Relaxed structures from a DFT study of CF adsorbed on α-cristobalite SiO2(101) with 2.4 OSiMe3 and 2.4 OH per nm²

They can include metastable forms and reference structures, such as a clean host or a free molecule. Learned potentials proposed many of the starting structures, and made any amorphous part.

A slab (C13FH48O64Si36, net moment 1 μB), relaxed in r2SCAN+rVV10 with the first 40 atoms held:
162
Lattice="12.8567 0 0 -2.0524 12.6918 0 0 0 29" pbc="T T F"
H 7.08 2.814 5
H 3.353 5.987 5
H -0.375 9.16 5
H 8.755 12.333 5
H 1.73 0.184 5.474
H 10.859 3.357 5.474
H 7.132 6.53 5.474
H 3.405 9.703 5.474
O 5.86 1.102 6.332
O 2.133 4.275 6.332
O 11.262 7.448 6.332
O 7.535 10.621 6.332
Si 6.589 2.542 6.355
Si 2.862 5.715 6.355
Si -0.866 8.888 6.355
Si 8.264 12.061 6.355
Si 2.254 0.294 6.843
O 9.267 0.518 6.773
Si 11.383 3.467 6.843
O 5.539 3.691 6.773
Si 7.656 6.64 6.843
O 1.812 6.864 6.773
Si 3.929 9.813 6.843
O 10.941 10.037 6.773
O 0 2.816 6.898
O 9.129 5.989 6.898
O 5.402 9.162 6.898
O 1.675 12.335 6.898
Si 5.232 0.017 7.345
O 2.383 1.84 7.29
Si 1.505 3.19 7.345
O 11.512 5.013 7.29
Si 10.634 6.363 7.345
O 7.785 8.186 7.29
Si 6.907 9.536 7.345
O 4.058 11.358 7.29
O 7.806 2.577 7.414
O 4.078 5.75 7.414
O 0.351 8.923 7.414
O 9.48 12.096 7.414
Si 9.104 1.722 7.834
Si 5.376 4.891 7.848
Si 1.648 8.069 7.838
O 10.41 2.671 7.867
O 6.681 5.845 7.866
O 2.957 9.016 7.866
Si 10.778 11.235 7.855
O -0.774 12.19 7.865
O 5.283 0.634 8.834
O 1.524 3.803 8.849
O 10.672 7 8.83
O 6.939 10.149 8.846
O 8.88 1.122 9.309
O 5.179 4.293 9.335
O 1.424 7.488 9.322
O 10.59 10.644 9.348
O 9.555 5.1 10.221
O 2.08 11.436 10.244
Si 4.809 0.211 10.315
O 0.449 1.909 10.294
Si 10.22 6.573 10.319
O 5.834 8.255 10.268
Si 6.486 9.732 10.339
Si 1.097 3.388 10.352
O 11.074 0.572 10.682
O 3.611 6.931 10.69
Si 9.585 1.18 10.756
O 3.71 1.267 10.837
O 7.35 3.758 10.766
Si 5.845 4.335 10.807
Si 2.119 7.536 10.775
O -0.128 10.101 10.825
Si -1.634 10.685 10.839
O 9.12 7.61 10.882
O 5.381 10.771 10.903
O -0.005 4.411 10.951
O 6.066 0.258 11.325
Si 12.535 0.899 11.299
O 9.689 2.697 11.311
O 2.371 3.447 11.343
Si 8.855 4.08 11.267
O 11.491 6.607 11.309
Si 5.083 7.236 11.279
Si 1.378 10.435 11.313
O 5.911 5.853 11.372
O 2.207 9.046 11.361
O 7.733 9.777 11.361
O -1.556 12.204 11.4
O 8.685 0.291 11.747
Si 3.608 2.531 11.841
O 4.958 3.422 11.797
O 1.241 6.625 11.764
O 10.313 9.785 11.821
Si 5.287 12.094 11.83
Si -0.113 5.748 11.86
Si 8.974 8.879 11.882
O 12.45 1.507 12.8
O 8.914 4.673 12.774
O 5.032 7.824 12.79
O 1.446 11.06 12.81
H 12.101 2.396 12.917
H 4.643 8.692 12.932
H 8.444 5.49 12.966
H 1.114 11.953 12.953
O 3.372 1.965 13.323
O -0.313 5.381 13.413
O 8.711 8.349 13.369
O 5.119 11.695 13.38
H 0.018 8.479 13.479
H 7.788 2.183 13.802
H 11.184 8.175 13.877
H 6.088 1.737 13.995
C -0.654 8.106 14.257
H 6.324 9.813 14.269
H 9.943 0.521 14.378
H 3.942 4.815 14.409
H 6.849 6.048 14.375
C 7.076 1.667 14.453
H 0.982 3.569 14.49
H 2.269 6.745 14.498
Si -0.163 6.38 14.749
Si 5.532 12.587 14.724
Si 3.187 2.5 14.891
H 5.292 3.793 14.898
Si 8.062 8.142 14.883
H 3.192 10.554 15.018
H 7.793 11.559 14.992
H 0.808 1.913 15.07
C 4.243 4.021 15.098
H 8.441 5.649 15.065
C 7.606 6.349 15.107
H -0.566 8.789 15.106
C 6.51 9.144 15.109
C 7.361 12.556 15.071
C 1.384 2.833 15.189
H 5.648 8.481 15.197
C 1.608 6.452 15.317
H 7.052 2.208 15.403
H 1.966 5.507 15.723
H 10.566 5.584 15.726
H 3.139 0.212 15.79
H 4.78 0.857 15.874
H 9.661 9.7 15.946
C 3.726 1.111 15.999
H 6.564 9.753 16.014
C 3.517 10.73 16.045
H 9.599 0.229 16.086
H 4.173 4.423 16.112
C 11.607 5.624 16.053
H 7.141 6.237 16.091
H 1.702 7.209 16.101
C 9.326 8.678 16.138
C 4.575 11.757 16.075
H 1.225 3.205 16.204
H 10.205 8.035 16.155
H 11.927 4.599 16.256
H 3.87 9.78 16.466
H 2.648 11.045 16.632
H 3.568 1.368 17.049
H 11.647 6.18 16.992
H 8.876 8.659 17.135
F 4.937 12.115 17.351

A slab (C12H48O64Si36), relaxed in r2SCAN+rVV10 with the first 40 atoms held:
160
Lattice="12.8567 0 0 -2.0524 12.6918 0 0 0 29" pbc="T T F"
H 7.08 2.814 5
H 3.353 5.987 5
H -0.375 9.16 5
H 8.755 12.333 5
H 1.73 0.184 5.474
H 10.859 3.357 5.474
H 7.132 6.53 5.474
H 3.405 9.703 5.474
O 5.86 1.102 6.332
O 2.133 4.275 6.332
O 11.262 7.448 6.332
O 7.535 10.621 6.332
Si 6.589 2.542 6.355
Si 2.862 5.715 6.355
Si -0.866 8.888 6.355
Si 8.264 12.061 6.355
Si 2.254 0.294 6.843
O 9.267 0.518 6.773
Si 11.383 3.467 6.843
O 5.539 3.691 6.773
Si 7.656 6.64 6.843
O 1.812 6.864 6.773
Si 3.929 9.813 6.843
O 10.941 10.037 6.773
O 0 2.816 6.898
O 9.129 5.989 6.898
O 5.402 9.162 6.898
O 1.675 12.335 6.898
Si 5.232 0.017 7.345
O 2.383 1.84 7.29
Si 1.505 3.19 7.345
O 11.512 5.013 7.29
Si 10.634 6.363 7.345
O 7.785 8.186 7.29
Si 6.907 9.536 7.345
O 4.058 11.358 7.29
O 7.806 2.577 7.414
O 4.078 5.75 7.414
O 0.351 8.923 7.414
O 9.48 12.096 7.414
Si 9.104 1.722 7.835
Si 5.377 4.892 7.846
Si 1.649 8.069 7.839
O 10.41 2.671 7.866
O 6.681 5.845 7.866
O 2.957 9.016 7.865
Si 10.778 11.235 7.854
O -0.774 12.19 7.865
O 5.281 0.635 8.836
O 10.677 7.001 8.828
O 6.937 10.152 8.846
O 1.52 3.801 8.851
O 8.883 1.123 9.31
O 5.181 4.295 9.333
O 1.431 7.485 9.324
O 10.587 10.64 9.344
O 9.619 5.064 10.218
O 2.126 11.403 10.233
Si 4.843 0.183 10.321
O 0.494 1.885 10.303
Si 10.255 6.549 10.317
O 5.885 8.22 10.257
Si 6.514 9.707 10.34
Si 1.128 3.37 10.36
O 11.099 0.578 10.652
O 7.38 3.769 10.724
O 3.639 6.937 10.666
Si 9.601 1.16 10.751
Si 5.868 4.322 10.796
Si 2.142 7.525 10.771
O -0.107 10.097 10.784
Si -1.617 10.667 10.827
O 3.735 1.208 10.89
O 9.143 7.56 10.903
O 5.403 10.715 10.944
O 0.028 4.373 10.997
O 6.117 0.228 11.308
Si 12.553 0.881 11.294
O 9.686 2.669 11.335
O 2.425 3.428 11.32
Si 8.878 4.066 11.258
O 11.543 6.598 11.284
Si 5.109 7.225 11.271
O 7.779 9.754 11.338
Si 1.393 10.422 11.299
O 5.914 5.83 11.389
O 2.211 9.028 11.373
O -1.551 12.179 11.406
O 8.731 0.236 11.735
Si 3.646 2.508 11.847
O 5.01 3.375 11.776
O 1.289 6.591 11.759
O 10.351 9.744 11.808
Si 5.321 12.058 11.848
Si -0.078 5.737 11.868
Si 9.005 8.851 11.876
O 12.452 1.484 12.797
O 8.912 4.677 12.759
O 5.052 7.833 12.774
O 1.432 11.062 12.789
H 12.073 2.361 12.911
H 8.463 5.512 12.92
H 4.672 8.709 12.899
H 1.078 11.948 12.917
O 3.402 2.002 13.353
O -0.302 5.419 13.428
O 8.732 8.338 13.367
H 0.017 8.503 13.423
O 5.145 11.691 13.402
H 7.679 2.131 13.619
H 11.186 8.223 13.848
H 5.989 1.739 13.943
H 3.87 4.987 14.111
C -0.65 8.157 14.218
H 9.9 0.326 14.283
H 6.4 9.876 14.343
C 6.999 1.69 14.354
H 0.942 3.638 14.396
H 6.881 6.047 14.428
H 2.27 6.84 14.524
H 5.256 4.031 14.633
Si -0.161 6.442 14.745
Si 5.454 12.632 14.75
Si 3.202 2.704 14.853
C 4.214 4.27 14.861
Si 8.102 8.141 14.887
H -0.545 8.862 15.046
H 0.866 2.002 15.051
C 1.385 2.961 15.128
H 8.491 5.647 15.064
C 7.661 6.349 15.136
H 5.673 8.485 15.14
C 6.548 9.135 15.127
C 7.278 12.638 15.135
H 7.037 2.324 15.244
C 1.601 6.538 15.333
H 7.67 11.654 15.391
H 1.967 5.599 15.745
H 10.567 5.663 15.742
H 4.189 4.771 15.831
H 3.398 11.8 15.819
H 9.674 9.744 15.918
H 3.361 0.532 16.022
H 9.526 0.612 15.98
H 4.894 1.402 16.129
C 3.813 1.519 16.146
H 1.199 3.366 16.125
C 11.61 5.7 16.06
H 7.227 6.239 16.135
H 1.672 7.298 16.116
H 10.265 8.097 16.135
C 9.369 8.714 16.125
H 6.595 9.662 16.082
C 4.444 11.884 16.12
H 11.928 4.675 16.263
H 4.799 10.882 16.36
H 11.661 6.26 16.996
H 4.485 12.485 17.032
H 3.532 1.885 17.137
H 8.934 8.691 17.127
